transition state for the gas-phase protolysis reaction GeCl₄ + N₂H₄ → GeCl₃NHNH₂ + HCl, on the singlet surface; ωB97X-D3(BJ); H-Cl distance (forming bond) 1.69 Å; H-Cl Mayer bond order (forming bond) 0.43
gas-phase adduct of NiCl₂ with HCOOH preceding protonolysis to Ni(HCOO)Cl and HCl, total spin 1; ωB97X-D3(BJ); H-Cl distance (bond that the reaction forms) 2.01 Å; H-Cl Mayer bond order (bond that the reaction forms) 0.18
an intermediate of the gas-phase silylation RhCl(CO)2 + SiH4 → Rh(SiH3)(CO)2 + HCl, singlet, whose only reacting bonds are the old Rh-Cl and the new Rh-Si, off the path; ωB97X-D3(BJ); H-Cl distance (bond that the reaction forms) 3.84 Å; H-Cl Mayer bond order (bond that the reaction forms) 0.04
the reactant complex of the gas-phase reaction HfCpCl3 + cyclo[NHSiH2NHSiH2] → Hf(cyclo[NSiH2NHSiH2])CpCl2 + HCl, singlet; second reactant: a molecular model of a silazane ring of two Si; surface modeled: silicon nitride; ωB97X-D3(BJ); H-Cl distance (bond that the reaction forms) 2.83 Å; H-Cl Mayer bond order (bond that the reaction forms) 0.00
gas-phase reaction CH3CH2OH + SiCl(OSiH3)3 → HCl + Si(OSiH3)3(OCH2CH3), second reactant: a molecular model of a chloride; surface modeled: silica; ωB97X-D3(BJ); H-Cl distance (new bond in the first product) 1.28 Å; H-Cl Mayer bond order (new bond in the first product) 0.99; Si-O distance (new bond in the second product) 1.63 Å; Si-O Mayer bond order (new bond in the second product) 1.22; Hirshfeld charge on the Si at the reaction site in the second product 0.60 e
the transition state of the gas-phase reaction SiCl(CH3)3 + Si(NH2)4 → Si(CH3)3(NHSi(NH2)3) + HCl, singlet path, step 1 of 2; second reactant: a molecular model of an amino group; surface modeled: silicon nitride; ωB97X-D3(BJ); H-Cl distance (bond that the reaction forms) 2.64 Å; H-Cl Mayer bond order (bond that the reaction forms) 0.00
gas-phase reaction HCl + cyclo[CH2SiH2CH2SiH2] → CH3SiH2CH2SiH2Cl, second reactant: a molecular model of a carbosilane ring of two Si; surface modeled: a low-k organosilicate; ωB97X-D3(BJ); H-Cl distance (reacting bond in the first reactant) 1.28 Å; H-Cl Mayer bond order (reacting bond in the first reactant) 0.99; Si-C distance (reacting bond in the second reactant) 1.89 Å; Si-C Mayer bond order (reacting bond in the second reactant) 1.03; Hirshfeld charge on the Si at the reaction site in the second reactant 0.34 e
prereaction adduct in the vapor-phase silylation Al(CH₃)₂Cl + SiH₂Cl₂ → Al(SiHCl₂)(CH₃)₂ + HCl, singlet spin state; ωB97X-D3(BJ); H-Cl distance (bond that the reaction forms) 3.03 Å; H-Cl Mayer bond order (bond that the reaction forms) 0.00
entrance-channel complex of SiCl₃(CH₂CH₂CH₃)(g) + Si(OOH)(OSiH₃)₃(g) → Si(OSiH₃)₃(OOSiCl₂(CH₂CH₂CH₃))(g) + HCl(g), singlet; second reactant: a molecular model of a hydroperoxide; surface modeled: silica; ωB97X-D3(BJ); H-Cl distance (bond that the reaction forms) 2.69 Å; H-Cl Mayer bond order (bond that the reaction forms) 0.03
gas-phase abstraction reaction of H atoms with SiCl₄ to give SiCl₃ and HCl; ωB97X-D3(BJ); H-Cl distance (new bond in the second product) 1.28 Å; H-Cl Mayer bond order (new bond in the second product) 0.99
the gas-phase protolysis TiCl4 + H2O2 → Ti(OOH)Cl3 + HCl; ωB97X-D3(BJ); H-Cl distance (new bond in the second product) 1.28 Å; H-Cl Mayer bond order (new bond in the second product) 0.99
the gas-phase reaction HCl + SiF(OSiH3)3 → HF + SiCl(OSiH3)3, second reactant: a molecular model of a fluoride; surface modeled: silica; ωB97X-D3(BJ); H-Cl distance (reacting bond in the first reactant) 1.28 Å; H-Cl Mayer bond order (reacting bond in the first reactant) 0.99; Si-F distance (reacting bond in the second reactant) 1.58 Å; Si-F Mayer bond order (reacting bond in the second reactant) 1.22; Hirshfeld charge on the Si at the reaction site in the second reactant 0.63 e
reactant complex of the gas-phase reaction HfCp2Cl2 + Si(OH)2(OSiH3)2 → Hf(OSi(OH)(OSiH3)2)Cp2Cl + HCl, singlet; second reactant: a molecular model of a geminal silanol; surface modeled: silica; ωB97X-D3(BJ); H-Cl distance (bond that the reaction forms) 2.23 Å; H-Cl Mayer bond order (bond that the reaction forms) 0.10
gas-phase silyl-transfer TS leading from the reactants GeCl₄ and SiH₂Cl₂ to the products GeCl₃SiHCl₂ and HCl, on the singlet surface; ωB97X-D3(BJ); H-Cl distance (forming bond) 1.68 Å; H-Cl Mayer bond order (forming bond) 0.33
the transition state of the gas-phase silylation WOCl4 + SiH4 → WO(SiH3)Cl3 + HCl, singlet path; ωB97X-V; H-Cl distance (forming bond) 1.61 Å; H-Cl Mayer bond order (forming bond) 0.38
the transition state of the gas-phase protolysis MoCl4 + CH3OH → Mo(CH3O)Cl3 + HCl, triplet path; ωB97X-D3(BJ); H-Cl distance (forming bond) 1.47 Å; H-Cl Mayer bond order (forming bond) 0.62
AlCl₃·HN(CH₃)₂ adduct preceding gas-phase protolysis to Al(N(CH₃)₂)Cl₂ and HCl, singlet spin state; ωB97X-D3(BJ); H-Cl distance (bond that the reaction forms) 3.23 Å; H-Cl Mayer bond order (bond that the reaction forms) 0.00
gas-phase silyl-transfer TS leading from the reactants ZnCl₂ and SiHCl₃ to the products Zn(SiCl₃)Cl and HCl, on the singlet surface; ωB97X-D3(BJ); H-Cl distance (forming bond) 1.32 Å; H-Cl Mayer bond order (forming bond) 0.83
gas-phase adduct of MoO₂Cl₂ with H₂O₂ preceding protonolysis to MoO₂(OOH)Cl and HCl, singlet spin state; ωB97X-D3(BJ); H-Cl distance (bond that the reaction forms) 2.75 Å; H-Cl Mayer bond order (bond that the reaction forms) 0.00
gas-phase complex formed between HfCl₄ and Si(NH₂)(OSiH₃)₃ before they react to yield Hf(NHSi(OSiH₃)₃)Cl₃ and HCl, singlet; second reactant: a molecular model of an amino group on oxide; surface modeled: silicon oxynitride; ωB97X-D3(BJ); H-Cl distance (bond that the reaction forms) 2.79 Å; H-Cl Mayer bond order (bond that the reaction forms) 0.00
transition state of the gas-phase reaction HCl + Si(OSiH3)3 → H + SiCl(OSiH3)3, doublet path; second reactant: a molecular model of an E′ centre, which is a threefold Si with an unpaired electron; surface modeled: silica; ωB97X-D3(BJ); H-Cl distance (breaking bond) 1.44 Å; H-Cl Mayer bond order (breaking bond) 0.62; Si-Cl distance (forming bond) 2.44 Å; Si-Cl Mayer bond order (forming bond) 0.58
MoCl₅·(CH₃)₃CNH₂ adduct preceding gas-phase protolysis to Mo((CH₃)₃CNH)Cl₄ and HCl, multiplicity: doublet; ωB97X-D3(BJ); H-Cl distance (bond that the reaction forms) 2.63 Å; H-Cl Mayer bond order (bond that the reaction forms) 0.00